Calculated properties

Within TASK, a (110)-cut slab of CV₂ (ca. 7 Å thick) is found to have an EA of 2.2 eV.